Calculated properties

HSE06 hybrid DFT gives iridium substituting for indium (Ir_In) in bixbyite In2O3 (lowest-energy structure taken separately for each charge) (remark: the supercell may bias an open shell's anisotropy; not checked against measurements) a biaxial strain coefficient of the defect formation energy ((001) plane, tensile positive), lowest value over all orientations, charge state +2, Fermi energy at the valence-band edge of 9 meV/%, a largest (most positive) strain derivative of the formation energy among defect orientations, (001) biaxial tension, charge state +2, Fermi level at the valence band maximum of 51 meV/%, a rate of change of the formation energy with uniaxial-stress tensile strain along [110], q = +2, Fermi energy at the valence band edge, lowest value over orientations of -7 meV/% and a strain coefficient of the formation energy (tension positive) for uniaxial loading along [110] with free lateral relaxation, most positive over orientations, charge +2, Fermi level at EV of 37 meV/%. HSE06 hybrid DFT predicts that a carbon–carbon defect pair (C_O–C_O) in ferroelectric orthorhombic HfO2 (lowest-energy structure taken separately for each charge) (remark: the supercell may bias an open shell's anisotropy; not checked against measurements) has a change in formation energy per unit tensile biaxial strain in the (001) plane for charge state +1 with the Fermi level at the valence band maximum of -332 meV/% and a formation energy change per unit tensile strain under [100] uniaxial stress, q = +1, EF at the valence band maximum of -136 meV/%. HSE06 hybrid DFT predicts that an arsenic–oxygen defect pair (As_Si–O_i) in α-quartz SiO2 in P3221, trigonal (lowest-energy structure taken separately for each charge) (remark: the supercell may bias an open shell's anisotropy; not checked against measurements) has a slope of the defect formation energy versus biaxial strain in the (001) plane (tensile positive) for charge state 0 of -37 meV/%, a minimum ∂E_form/∂ε over orientations, uniaxial tension along [100] with lateral relaxation, charge state 0 of -25 meV/% and a rate of change of the formation energy with uniaxial-stress tensile strain along [100], q = 0, highest value over orientations of -7 meV/%. r2SCAN meta-GGA predicts that a nitrogen–fluorine defect pair (N_O–F_i) in InGaZnO4 in P2/m, monoclinic (ordered cations, ground-state configuration in each charge state) (remark: the pair may not be bound; the supercell may bias an open shell's anisotropy; not checked against measurements) has a change in formation energy per unit tensile biaxial strain in the (001) plane for charge state -1 with the Fermi level at the valence band maximum of -190 meV/% and a formation energy change per unit tensile strain under [100] uniaxial stress, q = -1, EF at the valence band maximum of -35 meV/%. DD-r²SCAN predicts that manganese substituting for titanium (Mn_Ti) in anatase TiO2 (lowest-energy structure taken separately for each charge) (remark: the supercell may bias an open shell's anisotropy; not checked against measurements) has a change in formation energy per unit tensile biaxial strain in the (001) plane for charge state -1 with the Fermi level at the valence band maximum of -135 meV/% and a formation energy change per unit tensile strain under [100] uniaxial stress, q = -1, EF at the valence band maximum of -54 meV/%. DD-r²SCAN predicts that a vacancy–hydrogen defect pair (Va_Al–H_i) in α-Al2O3 (lowest-energy structure taken separately for each charge) (remark: the spin is unsure; the supercell may bias an open shell's anisotropy; not checked against measurements) has a slope of the defect formation energy versus biaxial strain in the (001) plane (tensile positive) for charge state 0 of -52 meV/%, a minimum ∂E_form/∂ε over orientations, uniaxial tension along [100] with lateral relaxation, charge state 0 of -34 meV/% and a rate of change of the formation energy with uniaxial-stress tensile strain along [100], q = 0, highest value over orientations of 0 meV/%. HSE06 hybrid DFT predicts that iron substituting for zirconium (Fe_Zr) in baddeleyite (ZrO2) (lowest-energy structure taken separately for each charge) (remark: the supercell may bias an open shell's anisotropy; not checked against measurements) has a change in formation energy per unit tensile biaxial strain in the (001) plane for charge state -2 with the Fermi level at the valence band maximum of -100 meV/% and a formation energy change per unit tensile strain under [100] uniaxial stress, q = -2, EF at the valence band maximum of -83 meV/%. r2SCAN meta-GGA gives Cr on Mg's site in MgO in Fm-3m (in its lowest form at each charge) (remark: the supercell may bias an open shell's anisotropy; not checked against measurements) a biaxial strain coefficient of the defect formation energy ((001) plane, tensile positive), lowest value over all orientations, charge state +2, Fermi energy at the valence-band edge of -20 meV/%, a largest (most positive) strain derivative of the formation energy among defect orientations, (001) biaxial tension, charge state +2, Fermi level at the valence band maximum of -10 meV/%, a rate of change of the formation energy with uniaxial-stress tensile strain along [110], q = +2, Fermi energy at the valence band edge, lowest value over orientations of -9 meV/% and a strain coefficient of the formation energy (tension positive) for uniaxial loading along [110] with free lateral relaxation, most positive over orientations, charge +2, Fermi level at EV of -5 meV/%. HSE06 hybrid DFT gives manganese substituting for tin (Mn_Sn) in rutile SnO2 in P42/mnm, tetragonal (lowest-energy structure taken separately for each charge) (remark: the supercell may bias an open shell's anisotropy; not checked against measurements) a change in formation energy per unit tensile biaxial strain in the (001) plane for charge state +1 with the Fermi level at the valence band maximum of 105 meV/% and a formation energy change per unit tensile strain under [100] uniaxial stress, q = +1, EF at the valence band maximum of 22 meV/%. DD-r²SCAN gives interstitial F next to interstitial H in CaF2 in Fm-3m (in its lowest form at each charge) (remark: the supercell may bias an open shell's anisotropy; not checked against measurements) a biaxial strain coefficient of the defect formation energy ((001) plane, tensile positive), lowest value over all orientations, charge state +1, Fermi energy at the valence-band edge of -133 meV/%, a largest (most positive) strain derivative of the formation energy among defect orientations, (001) biaxial tension, charge state +1, Fermi level at the valence band maximum of -98 meV/%, a rate of change of the formation energy with uniaxial-stress tensile strain along [110], q = +1, Fermi energy at the valence band edge, lowest value over orientations of -83 meV/% and a strain coefficient of the formation energy (tension positive) for uniaxial loading along [110] with free lateral relaxation, most positive over orientations, charge +1, Fermi level at EV of 9 meV/%. r2SCAN meta-GGA gives niobium substituting for gallium (Nb_Ga) in β-Ga2O3 (lowest-energy structure taken separately for each charge) (remark: the supercell may bias an open shell's anisotropy; not checked against measurements) a change in formation energy per unit tensile biaxial strain in the (001) plane for charge state +1 with the Fermi level at the valence band maximum of -113 meV/% and a formation energy change per unit tensile strain under [100] uniaxial stress, q = +1, EF at the valence band maximum of 0 meV/%. DD-r²SCAN gives tungsten substituting for hafnium (W_Hf) in HfZrO4 in Pc, monoclinic (ordered alloy, lowest-energy configuration for each charge state) (remark: the supercell may bias an open shell's anisotropy; not checked against measurements) a slope of the defect formation energy versus biaxial strain in the (001) plane (tensile positive) for charge state 0 of 47 meV/% and a dE_f/dε (uniaxial stress ∥ [100], tensile ε > 0, q = 0) of 21 meV/%. DD-r²SCAN predicts that carbon substituting for oxygen (C_O) in hexagonal La2O3 in P-3m1, trigonal (lowest-energy structure taken separately for each charge) (remark: the supercell may bias an open shell's anisotropy; not checked against measurements) has a slope of the defect formation energy versus biaxial strain in the (001) plane (tensile positive) for charge state 0 of -49 meV/%, a minimum ∂E_form/∂ε over orientations, uniaxial tension along [100] with lateral relaxation, charge state 0 of -21 meV/% and a rate of change of the formation energy with uniaxial-stress tensile strain along [100], q = 0, highest value over orientations of 2 meV/%. HSE06 hybrid DFT predicts that a boron–phosphorus defect pair (B_Si–P_Si) in beta-Si3N4 in P63/m, hexagonal (lowest-energy structure taken separately for each charge) (remark: the supercell may bias an open shell's anisotropy; not checked against measurements) has a change in formation energy per unit tensile biaxial strain in the (001) plane for charge state +1 with the Fermi level at the valence band maximum of 169 meV/%, a rate of change of the formation energy with uniaxial-stress tensile strain along [100], q = +1, Fermi energy at the valence band edge, lowest value over orientations of 43 meV/% and a strain coefficient of the formation energy (tension positive) for uniaxial loading along [100] with free lateral relaxation, most positive over orientations, charge +1, Fermi level at EV of 57 meV/%. r2SCAN meta-GGA predicts that a nitrogen–vacancy defect pair (N_O–Va_Y) in C-type Y2O3 (lowest-energy structure taken separately for each charge) (remark: the supercell may bias an open shell's anisotropy; not checked against measurements) has a lower bound over defect orientations of the formation energy change per unit tensile biaxial strain in the (001) plane, defect charge 0 of -87 meV/%, a maximum dE_f/dε over defect orientations for biaxial tensile strain in the (001) plane, charge state 0 of 27 meV/%, a minimum ∂E_form/∂ε over orientations, uniaxial tension along [110] with lateral relaxation, charge state 0 of -63 meV/% and a rate of change of the formation energy with uniaxial-stress tensile strain along [110], q = 0, highest value over orientations of 85 meV/%. HSE06 hybrid DFT gives a vacancy of O next to a vacancy of Sc in cubic Sc2O3 in Ia-3 (in its lowest form at each charge) (remark: the supercell may bias an open shell's anisotropy; not checked against measurements) a biaxial strain coefficient of the defect formation energy ((001) plane, tensile positive), lowest value over all orientations, charge state -2, Fermi energy at the valence-band edge of -105 meV/%, a largest (most positive) strain derivative of the formation energy among defect orientations, (001) biaxial tension, charge state -2, Fermi level at the valence band maximum of -67 meV/%, a rate of change of the formation energy with uniaxial-stress tensile strain along [110], q = -2, Fermi energy at the valence band edge, lowest value over orientations of -63 meV/% and a strain coefficient of the formation energy (tension positive) for uniaxial loading along [110] with free lateral relaxation, most positive over orientations, charge -2, Fermi level at EV of 2 meV/%. HSE06 hybrid DFT gives Ni on Ge's site in rutile GeO2 in P42/mnm (in its lowest form at each charge) (remark: the supercell may bias an open shell's anisotropy; not checked against measurements) a change in formation energy per unit tensile biaxial strain in the (001) plane for charge state -1 with the Fermi level at the valence band maximum of -88 meV/% and a formation energy change per unit tensile strain under [100] uniaxial stress, q = -1, EF at the valence band maximum of -24 meV/%. DD-r²SCAN predicts that an oxygen–silicon divacancy (Va_O–Va_Si) in zircon-type HfSiO4 (lowest-energy structure taken separately for each charge) (remark: the supercell may bias an open shell's anisotropy; not checked against measurements) has a change in formation energy per unit tensile biaxial strain in the (001) plane for charge state -3 with the Fermi level at the valence band maximum of -89 meV/%, a rate of change of the formation energy with uniaxial-stress tensile strain along [100], q = -3, Fermi energy at the valence band edge, lowest value over orientations of -43 meV/% and a strain coefficient of the formation energy (tension positive) for uniaxial loading along [100] with free lateral relaxation, most positive over orientations, charge -3, Fermi level at EV of -41 meV/%.